Crystal	Symmetry	Functional	Electron effective mass [m_e]
Na2PdSe2	Cmc21	r²SCAN	0.60
Rb2Te2O7	Pbam	r²SCAN	0.54
Sr2Mg3F10 (strontium magnesium fluoride)	C2/m	r²SCAN	0.52
Na6ZnO4 (sodium zinc oxide)	P6_3mc	r²SCAN	0.35
KMoB2O6	R-3	r2SCAN+U	2.10
LiNiPaS3 (lithium nickel protactinium sulfide)	P2_1/m	r²SCAN	9.80
Fe2Mo2O7(SeO3)2·H2O	C2/c	r2SCAN+U	30.00
Li4PdZrO6 (lithium palladium zirconium oxide)	C2	r²SCAN	2.40
PdPt3S8 (palladium platinum sulfide)	R-3m	r2SCAN+rVV10	0.41
PtScF6 (platinum scandium fluoride)	P-1	r²SCAN	4.00
CmOI	P4/nmm	r2SCAN+rVV10	1.70
Zr3N4 (zirconium nitride)	Fd-3m	r²SCAN	0.34
GaCuI2Br2	P1	r2SCAN+rVV10	0.56
C17H11NO4	P-1	r2SCAN+rVV10	22.00
Ba2SrCaTe4 (barium strontium calcium telluride)	P2/m	r2SCAN+rVV10	0.40
RaSr2Se3 (radium strontium selenide)	P-3m1	r2SCAN+rVV10	0.42
C11H11N5O7	P-1	r2SCAN+rVV10	16.00
Li3CrO4 (lithium chromium oxide)	Pc	r2SCAN+U	9.20
layered perovskite TiYNaO4	Pbcm	r²SCAN	0.94
K2TlCrCl8 (potassium thallium chromium chloride)	P2/m	r2SCAN+U+rVV10	1.20
Pb2TcF8 (lead technetium fluoride)	C2/m	r²SCAN	22.00
CdMnBr4	P2/m	r2SCAN+U+rVV10	0.38
CuCoPtS4 (copper cobalt platinum sulfide)	Imma	r²SCAN	0.59
FrSbF6	R-3	r²SCAN	0.77